Calculated properties

Calculations on a randomly mixed alloy of Cd₀.₇₅Fe₀.₂₅Pt (space group No. 123) with r²SCAN yield an average Fe–Fe nearest-neighbor distance of 2.88 Å, an average Fe–Cd nearest-neighbor distance of 2.98 Å, an average Fe–Pt nearest-neighbor distance of 2.73 Å, an average Cd–Cd nearest-neighbor distance of 2.94 Å and an average Cd–Pt nearest-neighbor distance of 2.83 Å. Calculations on a vacant Ga site in AgMg₂GaS₄ (space group No. 121) with r2SCAN with HSE06 band edges (remark: further charges may be stable) yield a transition level ε(0/−) measured from the VBM of 1.56 eV, a transition level ε(0/−) measured down from the CBM of 1.70 eV, a transition level ε(2−/3−) measured from the VBM of 2.55 eV and a transition level ε(2−/3−) measured down from the CBM of 0.72 eV.